crystal, space group, case, method, remark, result
a bilayer of H-WSTe (S-W-Te from the bottom) on WSe2 in AbA CbC stacking, -, "sites lettered from the bottom, anions in capitals, strained to a common lattice", rev-vdW-DF2 with spin-orbit coupling, not checked against measurements, calculated band gap 0.45 eV
amorphous gallium-zinc oxide (2:1 Ga:Zn), -, "O atom (bonded to 3 Ga; 3.43 Å from the defect) at interstitial H (charge -1; as a hydroxyl; nearest metals Ga at 2.5 Å, Ga at 2.5 Å, Zn at 2.6 Å, Zn at 2.7 Å and Ga at 3.1 Å)", DFT-r2SCAN, "such values missed their lab check; a learned potential made the glass; metals trap two of the electrons, and in HSE06 such forms are almost never as stable as charge +1; includes a lasting rearrangement of the glass", C_Q(¹⁷O) 5.05 MHz; asymmetry parameter η of the electric field gradient tensor 0.26
Cl + Rh system (two neutral atoms in free space), -, "head-on impact, CM-frame energies, lowest electronic state obtained", scalar-relativistic ωB97M-V, not checked against measurements, classical turning point at 1000 eV 0.557 Å; classical turning point at 3000 eV 0.3813 Å
molybdenum interstitial in amorphous Ta75Si25, -, "initially placed in the largest voids and relaxed, averaged over sites", RPBE on r²SCAN geometries, not checked against measurements; a learned potential made the glass, solution energy with respect to elemental bulk Mo 1.06 eV
molybdenum interstitial in amorphous Ti42Si8N50, -, "initially placed in the largest voids and relaxed, averaged over sites", DFT-r2SCAN, this method missed its lab check; a learned potential made the glass; other atoms move most in some hops; single hops understate the barrier to diffusion, "lowest single-hop migration barrier 1.41 eV; transition-state solution energy for the easiest hop, relative to bulk molybdenum 2.26 eV"
two H trapped at one O vacancy in amorphous In–Zn–O with an In:Zn cation ratio of 2:1, -, "EF at the CBM, chemical potentials referenced to ½O2 and ½H2", HISS, a learned potential made the glass; not checked against measurements, standard deviation of the defect formation energy across sites (q = +2) 0.39 eV; standard deviation of the defect formation energy across sites (q = 0) 0.37 eV
Ca1 Ni2 Si2, I4/mmm, r2SCAN-optimized geometry, DFT-HSE06, -, areal ballistic conductance for transport normal to the (001) plane 0.675 ×10¹⁵ S/m²; areal ballistic conductance for transport normal to the (100) plane 0.830 ×10¹⁵ S/m²; areal ballistic conductance for transport normal to the (110) plane 0.795 ×10¹⁵ S/m²; areal ballistic conductance for transport normal to the (101) plane 0.832 ×10¹⁵ S/m²; areal ballistic conductance for transport normal to the (111) plane 0.806 ×10¹⁵ S/m²
gaseous AsOI⁺, -, "doublet, cation of: iodooxoarsenic", ωB97X-D3(BJ), -, interatomic distance d(As-O) 1.575 Å; interatomic distance d(As-I) 2.811 Å; θ(I–As–O) 96 deg
CH3Cl on the Al-terminated (100) surface of RuAl, -, -, optB88-vdW//rev-vdW-DF2, the same calculation in rev-vdW-DF2 missed its lab check, "E_ads (negative if bound) -0.40 eV; formation energy taking CH4(g), HCl(g) and H2(g) as reference states 0.42 eV"
gaseous FeBr2(CO)2⁻, -, "quartet, anion of: dibromodicarbonyliron", r²SCAN-D4//ωB97X-D3(BJ), -, electronic energy of the S = 1/2 state relative to the S = 3/2 state 0.02 eV
bare alpha-Al2O3 (0001), -, "surface Al atom (bonded to 6 O; 0.7 Å below the adsorbate-free surface's top heavy atom) beside the adsorbed product of the step Hf(NEtMe)4 → Hf(NEtMe)3* + NEtMe*, 0.73 nm⁻² coverage", r²SCAN ΔSCF on r²SCAN+rVV10 geometries, "its lab check passed, but had no case like this; its calibration, in a metal, may not carry over; the product may have lower forms", BE(Al 2p3/2) relative to E_vac of the surface prior to adsorption (single-line experimental calibration) 78.57 eV
amorphous SiO2 with 4.1 F per nm², -, -, r²SCAN on r²SCAN+rVV10 geometries, "one small patch, and a learned potential made the glass; the surface is metastable, as it has a lower form", "ion-clamped dielectric constant in the middle of a thin slab, in the out-of-plane direction 2.3"
bixbyite In2O3, -, "diffusion of interstitial N, path: the lowest for long-range travel, charge +3", DFT-PBEsol, a rival form or path lies close; not checked against measurements, "lowest principal value of the migration dipole tensor, P_saddle − ⟨P_ground⟩ with the ground state averaged over its orientations (positive when it dilates the lattice) -7.7 eV; intermediate principal value of the saddle-point elastic dipole tensor relative to the orientation-averaged ground state (positive = expansive) -5.6 eV; ΔP_max, largest principal elastic dipole of the transition state after subtracting the orientation-averaged ground-state dipole (positive for dilatation of the crystal) 3.4 eV"
amorphous In-Zn oxide (In:Zn = 1:3), -, "O atom (bonded to 3 Zn; 3.74 Å from the defect) at an O vacancy (charge +2; the missing O was bonded to 1 In and 3 Zn; nearest metals Zn at 1.9 Å, In at 2.6 Å, Zn at 2.7 Å, Zn at 2.7 Å and Zn at 3.1 Å)", DFT-r2SCAN, such values missed their lab check; a learned potential made the glass, C_Q(¹⁷O) 3.87 MHz; asymmetry parameter η of the electric field gradient tensor 0.44
an isolated pair of neutral Pd and Tl atoms, -, "lowest electronic state found, relative to the separate atoms", scalar-relativistic PBE0, not checked against measurements, interatomic potential energy U(r) at r = 0.9 Å 484.1 eV; interatomic potential energy U(r) at r = 1 Å 307.7 eV
the reaction CH3C(CH3)NCCHN* → CH3C(CH2)NCCHN* + H* on Co/Si-terminated CoSi(100), -, -, RPBE//rev-vdW-DF2, -, forward activation barrier from the adsorbed reactant 0.78 eV